compound, system, method, remark, 0 K thermochemical threshold energy [eV]
gas-phase electron-impact dissociative ionization InF(OH)2 + e⁻ → OH⁺ + InF(OH) + 2e⁻, -, B2GP-PLYP-D3(BJ)//ωB97X-D3(BJ), not checked against measurements, 16.38
gas-phase dissociative electron attachment e⁻ + BH2Et → BH2 + C2H5⁻, -, ωB97M-V//ωB97X-D3(BJ), not checked against measurements, 4.65
electron-impact cracking of MoCl3I gas to MoCl3⁺ + I + 2e⁻, -, PBE0-D3(BJ)//ωB97X-D3(BJ), not checked against measurements, 11.17
gas-phase electron-impact dissociative ionization BH2(AsH3) + e⁻ → AsH3⁺ + BH2 + 2e⁻, -, ωB97M-V//ωB97X-D3(BJ), not checked against measurements; the neutral has a lower form, 10.75
gas-phase EI fragmentation pathway LaCl2(NCO) + e⁻ → [LaCl2]⁺ + NCO + 2e⁻, -, ωB97M-V//ωB97X-D3(BJ), not checked against measurements, 11.16
formation of the CoH⁺/F⁻ ion pair in electron collisions with free CoHF molecules, -, ωB97M-V//ωB97X-D3(BJ), not checked against measurements, 9.65
electron-impact cracking of ZrHF2 gas to ZrHF⁺ + F + 2e⁻, -, PBE0-D3(BJ)//ωB97X-D3(BJ), not checked against measurements, 13.84
dissociative ionization of gaseous CrI by electron impact to form Cr⁺ + I + 2 e⁻, -, CCSD(T)//ωB97X-D3(BJ), "not checked against measurements; includes a large, rough spin-orbit shift", 9.43
the gas-phase ion-pair formation e⁻ + AsCl2Br → AsClBr⁺ + Cl⁻ + e⁻, -, B2GP-PLYP-D3(BJ)//ωB97X-D3(BJ), not checked against measurements, 8.04
the gas-phase dissociative electron attachment e⁻ + WOBr → WBr⁻ + O, -, B2GP-PLYP-D3(BJ)//ωB97X-D3(BJ), not checked against measurements; a ground state's spin is unsure, 6.16
gas-phase dissociative electron attachment e⁻ + AlMe2(SiH3) → AlMe2 + SiH3⁻, -, CCSD(T)//ωB97X-D3(BJ), not checked against measurements, 1.67
gas-phase ion-pair formation e⁻ + ZnEtPh → ZnEt⁺ + Ph⁻ + e⁻, -, B2GP-PLYP-D3(BJ)//ωB97X-D3(BJ), not checked against measurements, 9.39
gas-phase dissociative ionization e⁻ + GeH3(OMe) → GeH2(OMe)⁺ + H + 2 e⁻, -, r2SCAN-D4//ωB97X-D3(BJ), not checked against measurements, 10.76
the gas-phase dissociative ionization e⁻ + SiEtF2 → SiEtF + F⁺ + 2 e⁻, -, ωB97M-V//ωB97X-D3(BJ), not checked against measurements, 22.47
the gas-phase ion-pair formation e⁻ + SiClI → SiCl⁺ + I⁻ + e⁻, -, PBE0-D3(BJ)//ωB97X-D3(BJ), not checked against measurements, 7.46
gas-phase ion-pair formation e⁻ + CH2CHO → CH2=C=O⁺ + H⁻ + e⁻, parent molecule: vinoxy radical, r2SCAN-D4//ωB97X-D3(BJ), not checked against measurements, 10.36
gas-phase ion-pair formation e⁻ + MoCl3(NMe2) → MoCl3⁻ + NMe2⁺ + e⁻, -, PBE0-D3(BJ)//ωB97X-D3(BJ), "not checked against measurements; a ground state's spin is unsure; the ion is taken intact, though it has a lower isomer", 9.09
formation of the SiF2Br⁺/Cl⁻ ion pair in electron collisions with free SiF2ClBr molecules, -, CCSD(T)//ωB97X-D3(BJ), not checked against measurements, 9.70
HfCl2(OCH2CF3)⁻ formation by electron attachment to gas-phase HfCl3(OCH2CF3) with loss of a neutral chlorine atom, -, r2SCAN-D4//ωB97X-D3(BJ), not checked against measurements, 4.28
the gas-phase ion-pair formation e⁻ + MoCl4(OMe) → MoCl4⁻ + OCH3⁺ (rearranged) + e⁻, -, PBE0-D3(BJ)//ωB97X-D3(BJ), not checked against measurements, 6.79
the gas-phase dissociative electron attachment e⁻ + MoCl2Br → MoClBr⁻ + Cl, -, r2SCAN-D4//ωB97X-D3(BJ), not checked against measurements, 1.59
the gas-phase dissociative electron attachment e⁻ + GeF3(NH2) → GeF3⁻ + NH2, -, B2GP-PLYP-D3(BJ)//ωB97X-D3(BJ), not checked against measurements, 0.13
gas-phase dissociative electron attachment e⁻ + HfMeF2 → HfF2 + CH3⁻, -, CCSD(T)//ωB97X-D3(BJ), not checked against measurements; the spin-orbit correction may lower a closed shell slightly too much, 2.76
gas-phase dissociative ionization e⁻ + SnCl3(OiPr) → SnCl3⁺ + OiPr + 2 e⁻, -, ωB97M-V//ωB97X-D3(BJ), not checked against measurements, 11.82
gas-phase dissociative electron attachment e⁻ + AlMe(NiPr2) → Al(NiPr2) + CH3⁻, -, PBE0-D3(BJ)//ωB97X-D3(BJ), not checked against measurements, 1.77
the gas-phase dissociative electron attachment e⁻ + SnMe4 → SnMe3⁻ + CH3, -, CCSD(T)//ωB97X-D3(BJ), not checked against measurements, 1.39
electron-impact cracking of WH2F3 gas to WHF3⁺ + H + 2e⁻, -, PBE0-D3(BJ)//ωB97X-D3(BJ), not checked against measurements, 10.71
gas-phase dissociative ionization e⁻ + RhMe(CO)3 → Rh(CO)3 + CH3⁺ + 2 e⁻, -, r2SCAN-D4//ωB97X-D3(BJ), not checked against measurements, 12.36
the gas-phase dissociative ionization e⁻ + Al(OEt)3 → Al(OEt)2 + OEt⁺ (rearranged) + 2 e⁻, -, PBE0-D3(BJ)//ωB97X-D3(BJ), not checked against measurements, 10.99
the gas-phase dissociative electron attachment e⁻ + SiH3(NEtMe) → SiH2(NEtMe)⁻ + H, -, ωB97M-V//ωB97X-D3(BJ), not checked against measurements, 2.61
gas-phase DEA reaction POF3 + e⁻ → POF2 + F⁻, -, ωB97M-V//ωB97X-D3(BJ), not checked against measurements, 2.72
gas-phase dissociative ionization e⁻ + norbornadiene → C7H7 (SMILES C1=CC2C=C[C]1C2) + H⁺ + 2 e⁻, "parent molecule: bicyclo[2.2.1]hepta-2,5-diene", r2SCAN-D4//ωB97X-D3(BJ), -, 18.01